Simulation summary

Q: What does ωB97M-V/SMD//B3LYP-D4 give for the third transition state in the aqueous cleavage of the Si-Si bond of SiF3-SiH2PH2 (a cluster model of phosphorus-doped silicon) by F⁻ (3 further explicit waters, etchant at 1 mol/L, associative path; at this point: Si-Si breaks and 2 H transfers)?
A: The Si–Si(leaving group) Wiberg bond index is 0.12, the intrinsic atomic orbital (IAO) charge on the Si center is 2.03 e and the net atomic charge of the leaving Si from IAO population analysis is -0.20 e.

Q: What does r²SCAN on HSE06 geometries give for interstitial Cu neighboring Zr at the Hf position in monoclinic HfO₂ (space group P2₁/c) (q = +2, S = 1/2, approximately C1 symmetry)?
A: The total spin population on the Cu atoms is 0.57 electrons, the total spin population on the Hf atoms is -0.01 electrons, the total spin population on the O atoms is 0.44 electrons and the total spin population on the Zr atoms is 0.00 electrons.

Task: estimate the rev-vdW-DF2 result for the reaction H2O* → OH* + H* on Mo(110) precovered with 2.3 acac per nm² (1.75 nm² cell, acac: acetylacetonate) (remark: not checked against measurements; the layer rearranges into a lower form than its reference; the layer has a lower arrangement that the search missed).
Answer: ΔE of reaction with adsorbates at infinite separation -1.09 eV

Q: What does B3LYP-D4/C-PCM give for the first transition state in the aqueous cleavage of the Ti-N bond of Ti(OH)3-NHTi(OH)3 (a cluster model of the oxidised surface of a nitride of Ti) by HO2⁻ (keeping its O-O bond) (3 further explicit waters, etchant at 1 mol/L, a path on which the metal first binds the new group; at this point: Ti-O forms)?
A: The imaginary frequency magnitude is 51 1/cm and the entering group–reaction centre–leaving group angle is 72 degrees.

Q: What does binary-encounter-Bethe (BEB) theory on Hartree-Fock orbitals with an ωB97M-V threshold give for gaseous SiMe(OMe)2 (name: dimethoxo(methyl)silicon) (remark: this method missed its lab check)?
A: The peak total electron-impact ionisation cross-section is 14.2 Å².

Task: estimate the r²SCAN+rVV10 result for (0001)-oriented wurtzite Al₀.₆₇Sc₀.₃₃N between shorted (111)-oriented platinum electrodes (8 cation planes thick, ordered alloy with zigzag chains of the rarer cation, fcc Pt strained to fit the film, single domain, with 1/3 F added for each outermost cation at its top interface, polarized toward the top interface, at the interface that the polarization points toward) (remark: not checked against measurements; the film reconstructed here).
Answer: surface density of contacts between the film's N and the electrode's Pt 10.9 per nm², d_min(N_film–Pt_electrode) 2.07 Å, mean interfacial bond length between film N and electrode Pt 2.08 Å, surface density of contacts between the film's Al and the electrode's Pt 10.9 per nm², d_min(Al_film–Pt_electrode) 2.48 Å and mean interfacial bond length between film Al and electrode Pt 2.50 Å

Task: estimate the PBEsol at r²SCAN's lattice result for N on the B site in c-BN (charge +1, C3v symmetry, atom: the defect's N, with 3 N as neighbours).
Answer: Einstein frequency along the stiffest axis (all other atoms fixed) 845 1/cm

Task: estimate the hybrid DFT (HSE06) result for an N vacancy near the Si₃N₄/GaN interface, polar faces of GaN (interface 1 between GaN (Ga face, (0001)) and amorphous Si₃N₄, 1.2 Å into the Si₃N₄, mixed site with 1 Ga and 2 Si neighbours) (remark: one site in one model; this method missed its lab check).
Answer: thermodynamic charge-state transition energy (+1/0) from the valence band top of GaN 2.71 eV and distance below the GaN CBM of the Fermi level at which charge states +1 and 0 have equal formation energy 0.50 eV